Within r2SCAN meta-GGA, infinite-layer CaCuO2 is found to have a resistivity at 300 K of 6.4 μΩ cm.

Within PET-OMat-S (machine-learned potential), LaYGa2Ge2 (P-3m1) (remark: doubtful: this method may have relaxed the cell to another structure than the given one) is found to have a bulk modulus of 61 GPa.

Be2SeTe (I-42d, tetragonal) was studied in PET-OMAD-S (machine-learned potential) (remark: without LO-TO splitting), where its highest zone-center phonon equals 566 cm-1.

Within PET-OMAD-S (machine-learned potential), SrAuZn3 (I4mm) is found to have a lowest optical phonon at the zone centre (negative if imaginary) of 66.60 cm⁻¹.

Within DD-RSH-CAM, MgCdZn2Te4 (I-42m, tetragonal) is found to have a calculated band gap of 2.46 eV.

AgCuAl2 (Pmmm) was studied in DFT-LDA, where its volume equals 14.2 Å³/atom.

Within r2SCAN+D3(BJ), Rb2PdSeS (C2/m, monoclinic) (remark: doubtful) is found to have an electron effective mass of 0.72 m_e.

Within MN15, Pb4HgSSe4 (R3m, rhombohedral) is found to have a calculated smallest direct gap of 2.488 eV.

Within DFT-LDA, ZnSnSbP (Cc) is found to have a formation energy of -0.09 eV/atom.

Co3Ir3Ni2Si4 (I-42m, tetragonal) was studied in DFT (PBEsol), where its bulk modulus equals 220 GPa.

MnRhPtGa (F-43m, cubic) was studied in DFT (PBEsol) (remark: without LO-TO splitting), where its highest zone-center phonon equals 238 cm-1.

Li4AgCl5 (R3m, rhombohedral) (+1% [1-100] uniaxial strain) was studied in r2SCAN meta-GGA, where its calculated band gap equals 3.20 eV.

MgScCuP2 (P3m1) was studied in r2SCAN meta-GGA, where its volume equals 17.6 Å³/atom.

Within optB86b-vdW, NiPSe3 (C2/m) (+1.2% biaxial strain in the (001) plane) (remark: not the ground state) is found to have a calculated band gap of 0.00 eV. As measured, unstrained NiPSe3 (C2/m) has an optical gap of 1.2 eV.

Within PBEsol+DMFT, spinel MgTi2O4 (ε = +2% along [001], all other strain components zero) is found to have a largest lasting moment of a d shell in the paramagnet of 0.423 μB, a largest instantaneous moment of a d shell of 1.346 μB and a mass enhancement of the quasiparticles of 1.794.

Within mBEEF, ZnSiO3 (C2/m, monoclinic) is found to have a calculated band gap of 3.65 eV.